Calculated properties

[HSE06 on r2SCAN geometries] low-density amorphous structure of InGaZnO4 at 4.75 grams per cubic centimetre, O atom (bonded to 2 Ga and 1 Zn at 1.82 to 2.00 Å), quenched sample no. 7, free of defects (remark: such values missed their lab check; a learned potential made the glass; the sign means little, as η is near 1): ¹⁷O quadrupolar coupling constant C_Q = -4.59 MHz